monoclinic O2Zr, palladium substitutional on zirconium, spin magnetic moments of 2 and 1 μB in charge states +2 and +1, respectively, metastable in charge state +2 | DD-r²SCAN (remark: the same atoms are lower as another defect; the host also self-traps holes; such values missed their lab check) | vertical optical ionization energy, hole to the valence band, initial charge state +2: 1.97 eV
α-Al2O3, copper interstitial defect, N↑ − N↓ equivalent to 0 μB at q = +1 and 1 μB at q = 0 | r2SCAN (remark: one charge is never the lowest (negative U); such energies were too low in their lab check) | E_abs for electron photoemission to the conduction band from q = 0 (vertical): 2.28 eV | vertical PL energy, valence band hole captured by the defect at q = 0: 4.87 eV
HfO4Zr (space group Pc, #7), nitrogen interstitial defect, spin magnetic moments of 1 and 0 μB in charge states +2 and +1, respectively, metastable in charge state +1 | r2SCAN (remark: the host also self-traps holes; such energies were too low in their lab check) | vertical optical ionization energy, hole to the valence band, initial charge state +2: 2.40 eV